{"formula": "WAs₂ (tungsten diarsenide)", "sg": "C2/m, monoclinic", "case": "uniaxially strained by +3% along [010]", "xc": "DFT (r2SCAN)", "distance from tungsten to the furthest atom in its first coordination sphere [Å]": 3.449, "average lateral strain [%]": -0.688}
{"formula": "monoclinic zinc tungstate", "case": "uniaxially strained by -2.4% along [001]", "xc": "DFT (r2SCAN)", "distance from tungsten to the furthest atom in its first coordination sphere [Å]": 2.146, "average lateral strain [%]": 0.915}
{"formula": "ordered W₀.₇₅Mo₀.₂₅Ta₂", "sg": "Immm, orthorhombic", "xc": "DFT (r2SCAN)", "distance from tungsten to the furthest atom in its first coordination sphere [Å]": 2.840}
{"formula": "V-W-Ru compound V₄WRu", "sg": "Cmmm, orthorhombic", "xc": "DFT (r2SCAN)", "distance from tungsten to the furthest atom in its first coordination sphere [Å]": 2.610}
{"formula": "B19 WIr", "sg": "Pmma", "case": "-0.8% biaxial strain in the (001) plane", "xc": "DFT (r2SCAN)", "distance from tungsten to the furthest atom in its first coordination sphere [Å]": 2.808, "lattice strain perpendicular to the (001) planes [%]": 0.554}
{"formula": "WPdPt", "sg": "Cmcm", "case": "+1.2% biaxial strain in the (100) plane", "xc": "DFT (r2SCAN)", "distance from tungsten to the furthest atom in its first coordination sphere [Å]": 2.813, "lattice strain perpendicular to the (100) planes [%]": -0.714}
{"formula": "WF3", "sg": "C2/m", "case": "+1.6% biaxial strain in the (001) plane", "xc": "r2SCAN+rVV10", "distance from tungsten to the furthest atom in its first coordination sphere [Å]": 2.063, "lattice strain perpendicular to the (001) planes [%]": -0.894}
{"formula": "W-Pt compound WPt₂", "sg": "Immm, orthorhombic", "case": "uniaxially strained by -0.75% along [100]", "xc": "DFT (r2SCAN)", "distance from tungsten to the furthest atom in its first coordination sphere [Å]": 2.796, "average lateral strain [%]": 0.210}